Si diffusion along the coincident-site Rh(111)/TaN(0001) heterointerface (N-terminated, WC-type TaN), matched at 16:13 surface cells, rotated by 13.9°, TaN strained by 1.5% and 1.5% / DFT-r2SCAN (remark: this method missed its lab check; an idealized interface) / diffusion barrier of the Si_RhV_Rh pair along [-101]: 1.70 eV / diffusion barrier of the Si_RhV_Rh pair along [1-21]: 1.70 eV